With r²SCAN, we obtain for NiIr₂Te₄ in Fd3̄m, No. 227 a V/N of 23.0 A^3/atom.
With r²SCAN, we obtain for Na₃FeS₃ in P2₁/c, No. 14 an electron effective mass m* of 22.00 m_0.